Simulation summary

trigonal Cd6S4SeTe (space group P3m1) by DFT-PBEsol => calculated E_gap (HOMO-LUMO) 0.000 eV
triclinic In5AlAs2Sb4 (space group P1) by DFT-HSE06 => calculated E_gap (HOMO-LUMO) 0.180 eV
tetragonal Zn2SiO4 (zinc silicate) (space group I-42d), C at the O position, 1 out of 16 by CAM-B3LYP => calculated E_gap (HOMO-LUMO) 5.843 eV
tetragonal CsMg4As3 (space group P4/mmm), S at the As position (8-fold site), 1 out of 12 by PBE0 => calculated E_gap (HOMO-LUMO) 0.000 eV
monoclinic Cd3Hg5Se8 (space group Pm), In at the Cd position (site 1 of 3), 1 out of 6 by DFT-HSE06 => calculated E_gap (HOMO-LUMO) 0.000 eV
rhombohedral La3MoO6 (space group R-3), neutral Cu interstitial, 40-site supercell by DFT-r2SCAN (remark: not the ground state) => calculated E_gap (HOMO-LUMO) 0.329 eV
monoclinic Hf2Sn2S7Se (space group Pm), Bi at the Sn position (next to 4 S and 2 Se), 1 out of 4 by DFT (LDA) => calculated E_gap (HOMO-LUMO) 0.000 eV
NaMgCuF6 (space group P312), neutral H interstitial, 27-atom cell by HISS => calculated E_gap (HOMO-LUMO) 0.287 eV, total spin magnetic moment of the cell 5 μB, highest spin moment of any atom 1.348 μB
monoclinic CaOF (space group C2/m), N at the O position, 1 out of 8 by r2SCAN+D4 => calculated E_gap (HOMO-LUMO) 1.269 eV
W2S3Te (space group P3m1), As substituting for S (site 2 of 6), 1 in 18 by HLE17 => calculated E_gap (HOMO-LUMO) 0.000 eV
alpha-molybdenum trioxide, vanadium at the Mo position, 25% V doping by HISS => calculated E_gap (HOMO-LUMO) 1.820 eV, total spin magnetic moment of the cell 1 μB, highest spin moment of any atom 0.758 μB
rhombohedral Ba2CuO2F (space group R-3m), neutral O vacancy, 42-site supercell by sX-LDA => calculated E_gap (HOMO-LUMO) 1.503 eV
Rb2ZnGe (space group Cmcm), neutral Zn vacancy, 32-atom cell by DFT-PBEsol => calculated E_gap (HOMO-LUMO) 0.000 eV
Y5Sc3Sb8 (space group R-3m), neutral Sc-on-Y antisite (site 1 of 3), 32-atom cell by DFT-HSE06 => calculated E_gap (HOMO-LUMO) 0.000 eV
monoclinic In5Ga3As3Sb5 (space group Cm), S at the As position (site 1 of 3), 1 out of 6 by DFT-PBEsol (remark: doubtful: it relaxed to a cell whose proportions differ from the given one's by over 8%) => calculated E_gap (HOMO-LUMO) 0.000 eV
In6N4PAs (space group P3m1), C substituting for N (site 3 of 4), 1 in 12 by DFT (LDA) => calculated E_gap (HOMO-LUMO) 0.000 eV